NH* on Co(0001) (supercell area of 0.85 nm²) was studied in r2SCAN+rVV10//rev-vdW-DF2 (remark: not checked against measurements; its magnetic state may differ from rev-vdW-DF2's), where its average formation energy per adsorbate at a coverage of 16.5 nm⁻², relative to gas-phase NH$_{3}$ and H$_{2}$ equals 0.58 eV and its average formation energy per adsorbate at a coverage of 18.8 nm⁻², relative to gas-phase NH$_{3}$ and H$_{2}$ equals 0.78 eV. Within DFT-r2SCAN, an O vacancy near the interface of SiO$_{2}$ on both polar faces of 4H-SiC (0.9 Å into the amorphous SiO2 from interface 1, the Si face, (0001), of 4H-SiC against SiO2, total charge +1, reaction: Si-H-Si → Si-Si + H on a nearby anion) (remark: one path at one site in one model; the products have a lower arrangement; not checked against measurements) is found to have an E$_{TS}$ − E$_{FS}$ of 1.45 eV and a reaction energy of 0.96 eV.